{"compound": "gas-phase reaction SiHBr3 + H2 → SiH2Br2 + HBr", "method": "ωB97M-V//ωB97X-D3(BJ)", "Eckart tunneling factor at the highest transition state (100 °C)": 1.6, "Eckart tunneling factor at the highest transition state (200 °C)": 1.3, "Eckart tunneling factor at the highest transition state (300 °C)": 1.2, "Eckart tunneling factor at the highest transition state (400 °C)": 1.1}
{"compound": "gas-phase formation of NiHCl and SiHCl3 from NiCl2 and SiH2Cl2 via ligand exchange", "method": "ωB97M-V//ωB97X-D3(BJ) (ωB97X-V for some structures)", "Eckart tunneling factor at the highest transition state (100 °C)": 1, "Eckart tunneling factor at the highest transition state (200 °C)": 1, "Eckart tunneling factor at the highest transition state (300 °C)": 1, "Eckart tunneling factor at the highest transition state (400 °C)": 1}
{"compound": "gas-phase ligand exchange Rh(Me-amd)(CO)2 + GeH4 → RhH(CO)2 + GeH3N(C(CH3)(NCH3))(CH3)", "system": "Me-amd: N,N'-dimethylacetamidinate", "method": "ωB97M-V//ωB97X-D3(BJ)", "Eckart tunneling factor at the highest transition state (100 °C)": 1, "Eckart tunneling factor at the highest transition state (200 °C)": 1, "Eckart tunneling factor at the highest transition state (300 °C)": 1, "Eckart tunneling factor at the highest transition state (400 °C)": 1}
{"compound": "gas-phase reaction Si(OCH3)3(OH) + H2O → Si(OCH3)2(OH)2 + CH3OH", "method": "ωB97M-V//ωB97X-D3(BJ)", "Eckart tunneling factor at the highest transition state (100 °C)": 1.6, "Eckart tunneling factor at the highest transition state (200 °C)": 1.3, "Eckart tunneling factor at the highest transition state (300 °C)": 1.2, "Eckart tunneling factor at the highest transition state (400 °C)": 1.1}
{"compound": "gas-phase ligand-exchange reaction Hf(N(CH3)2)4 + SiH(CH3)3 → HfH(N(CH3)2)3 + Si(CH3)3(N(CH3)2)", "method": "ωB97M-V//ωB97X-D3(BJ)", "Eckart tunneling factor at the highest transition state (100 °C)": 1, "Eckart tunneling factor at the highest transition state (200 °C)": 1, "Eckart tunneling factor at the highest transition state (300 °C)": 1, "Eckart tunneling factor at the highest transition state (400 °C)": 1}
{"compound": "gas-phase reaction SiH2I2 + CH3C(O)OH → SiHI2OC(CH3)(O) + H2", "method": "ωB97M-V//ωB97X-D3(BJ)", "Eckart tunneling factor at the highest transition state (100 °C)": 2.2, "Eckart tunneling factor at the highest transition state (200 °C)": 1.6, "Eckart tunneling factor at the highest transition state (300 °C)": 1.4, "Eckart tunneling factor at the highest transition state (400 °C)": 1.3}
{"compound": "the gas-phase protolysis WF6 + CH3C(O)OH → W(CH3C(O)O)F5 + HF", "method": "ωB97M-V//ωB97X-D3(BJ) (ωB97X-V for some structures)", "Eckart tunneling factor at the highest transition state (100 °C)": 1, "Eckart tunneling factor at the highest transition state (200 °C)": 1, "Eckart tunneling factor at the highest transition state (300 °C)": 1, "Eckart tunneling factor at the highest transition state (400 °C)": 1}
{"compound": "the gas-phase oxidative addition RhH(CO)3 + N2H4 → RhH(NH2)2(CO)3", "method": "ωB97M-V//ωB97X-D3(BJ)", "remark": "spin-contaminated", "Eckart tunneling factor at the highest transition state (100 °C)": 1.3, "Eckart tunneling factor at the highest transition state (200 °C)": 1.2, "Eckart tunneling factor at the highest transition state (300 °C)": 1.1, "Eckart tunneling factor at the highest transition state (400 °C)": 1.1}